Computed values

Calculations on F6NO2Pt (Cmmm) (at a pressure of 2 GPa) with TM yield a magnetization M of 0.10 μ_B/atom.

With r2SCAN+SOC, we obtain for Cu3IrMg6Rh2 (C2/m) a density of states within about 0.4 eV of the Fermi energy of 0.321 states/eV per atom.